Within r2SCAN molecular dynamics, the recoil ejection of HCl from the surface of SiO2 α-quartz (0001) with 9.7 Q2 silanols per nm², subsequently modified by adding 4.2 HCl per nm² (kick along the outward normal to the group HCl as a whole, which has no covalent bonds to the surface and whose H lies 0.93 Å below the highest atom, 1.44 nm² cell at 0 K, one trajectory after a recoil of 0.381 eV) (remark: may be off, as the trajectory didn't conserve energy well) is found to have a force pulling the HCl back (at 35.8 fs) of 0.07 eV/Å, a force pulling the HCl back (at 74.8 fs) of 0.07 eV/Å, a force pulling the HCl back (at 113.8 fs) of 0.08 eV/Å, a force pulling the HCl back (at 157.3 fs) of 0.08 eV/Å, a force pulling the HCl back (at 203.8 fs) of 0.09 eV/Å and a force pulling the HCl back (at 254.8 fs) of 0.06 eV/Å.